c-boron phosphide, (1 1 0) surface, 9.5 Å film | HSE06 hybrid DFT | electron affinity 4.82 eV